Calculated properties

According to HSE06, H interstitial in an amorphous Ga-Zn mixed oxide (Ga:Zn = 1:1 by moles of metal) (32 sampled sites that can trap electrons, Fermi level at the conduction band minimum) (remark: a learned potential made the glass) has a fraction of sites with stable charge state +1 of 97 % and a fraction of sites with stable charge state -1 of 3 %. According to HISS, substitutional hydrogen on an oxygen site, H_O, in amorphous indium gallium zinc oxide (In:Ga:Zn = 10:1:1) (18 sampled sites that can trap electrons, Fermi level at the conduction band minimum) (remark: a learned potential made the glass; not checked against measurements) has a fraction of sites with stable charge state +1 of 100 %. At the DD-PBE0 level, H_i in a-InGaZnO4 (quench rate 3 K/ps) (32 sampled sites that can trap electrons, Fermi level at the conduction band minimum) (remark: a learned potential made the glass) shows a fraction of sites with stable charge state +1 of 100 %. According to r²SCAN, substitutional hydrogen on an oxygen site, H_O, in amorphous indium gallium zinc oxide (In:Ga:Zn = 5:1:3) (12 sampled sites that can trap electrons, Fermi level at the conduction band minimum) (remark: a learned potential made the glass; not checked against measurements) has a fraction of sites with stable charge state +1 of 100 %. According to HISS, the V_O+H complex in a-InGaO with In:Ga = 1:5 (24 sampled sites that can trap electrons, Fermi level at the conduction band minimum) (remark: a learned potential made the glass; not checked against measurements) has a fraction of sites with stable charge state +1 of 54 % and a fraction of sites with stable charge state -1 of 46 %. At the r²SCAN level, interstitial H in amorphous In-Ga-Zn-O with an In:Ga:Zn atomic ratio of 5:1:6 (28 sampled sites that can trap electrons, Fermi level at the conduction band minimum) (remark: a learned potential made the glass) shows a fraction of sites with stable charge state +1 of 100 %. At the DD-PBE0 level, the V_O+H complex in a-InZnO with In:Zn = 1:2 (21 sampled sites that can trap electrons, Fermi level at the conduction band minimum) (remark: a learned potential made the glass; not checked against measurements) shows a fraction of sites with stable charge state +1 of 100 %. According to HSE06 (relaxed in HSE06), H interstitial in an amorphous In-Zn mixed oxide (In:Zn = 5:1 by moles of metal) (25 sampled sites that can trap electrons, Fermi level at the conduction band minimum) (remark: a learned potential made the glass) has a fraction of sites with stable charge state +1 of 100 %.